DFT results

At the HSE06 ΔSCF on r2SCAN geometries level, a metal with a share of the trapped electrons at an O vacancy holding one H (charge -1; with two electrons trapped on metals) in reduced-density amorphous InGaZnO₄ (ρ = 4.75 g cm⁻³) (remark: not checked against measurements; a learned potential made the glass; without the cell's charged background, about 0.2 eV higher per unit of positive charge; some sites may ionize in a larger cell; some sites aren't minima in HSE06; most sites are probably less stable than at charge +1) shows a Ga 2p BE shift vs. the defect-free film's Ga mean (average of 5 Ga sites) of -0.72 eV, a Ga 2p BE shift vs. the defect-free film's Ga mean (lowest of 5 Ga sites) of -1.12 eV and a maximum ΔE_B(Ga 2p) over 5 Ga-occupied sites, referenced to the mean for Ga in the defect-free film of 0.00 eV.